First-principles data

Compound; System; Method; Closest P-Cu approach [Å]; QTAIM (Bader) atomic charge of the P solute [e]; GB expansion along the plane normal, referenced to the clean GB [Å]
P at the Σ7 (321)[-111] symmetric tilt grain boundary in fcc Cu; substituting for Cu, 1.05 solute atoms per nm²; r²SCAN; 2.27; -0.58; -0.02